Simulation summary

## rhombohedral ordered In₀.₄Al₀.₆As (R3m, #160), germanium-for-aluminum substitution (site 3 of 3), doped with 11.1% germanium
PBEsol results
calculated gap between filled and empty levels: 0.000 eV

## rhombohedral LaCuNCl (R3m, #160)
PET-OMat-S (machine-learned potential) results
volume: 23.3 Å³ per atom

## tetragonal Al₂MnCu intermetallic (P4/mmm, #123), (110) surface plane, film 4.0 angstroms in thickness
PBE results
magnetic moment: 0.84 μB per atom

## rhombohedral ordered In₀.₂Ga₀.₄Al₀.₄Sb (R3m, #160), tin-for-antimony substitution (next to 1 Al and 3 Ga), substitution level 1/20
SevenNet-l3i5+D3(BJ) (machine-learned potential) results
substitution energy: 0.17 eV

## cuprite copper(I) oxide (111) surface, film 7.3 angstroms in thickness
PBEsol results
mean distance to the nearest neighbour: 1.826 Å
distance between the film's outermost nuclei: 6.135 Å
shortest distance between two atoms: 1.809 Å

## delta1-molybdenum mononitride (11-20) surface, film 5.7 angstroms in thickness
r2SCAN results
work function: 4.42 eV
measured: MoN (phase not stated): work function = 5.33 eV (capacitor top electrode material)

## monoclinic ordered GaSe₀.₂₅S₀.₇₅ (Cm, #8)
PBE+D3(BJ) results
volume: 22.5 Å³ per atom

## monoclinic ordered In₀.₅Ga₁.₅AlAs₂N (Cm, #8)
PBE+D3(BJ) results
density of states within about 0.4 eV of the Fermi level: 0.069 states/eV per atom

## rock-salt LuBi (Fm-3m), (001) surface, 12.3 Å film
optB86b-vdW results
work function: 4.21 eV

## orthorhombic sodium selenate (Fddd, #70), neutral vacancy on the selenium sublattice, 28-atom supercell, elemental reference states
PBEsol results
remark: doubtful: it includes the strain energy of another functional's geometry
formation energy: 10.82 eV

## rock-salt TiC (Fm-3m), (110) surface, 6.1 Å film
PBE results
mean distance to the nearest neighbour: 2.031 Å
distance between the film's outermost nuclei: 4.460 Å
shortest distance between two atoms: 2.009 Å

## monoclinic Bi₃SbSe₂Te₄ (Cm, #8)
PET-OMAD-S+D3(BJ) (machine-learned potential) results
volume: 29.4 Å³ per atom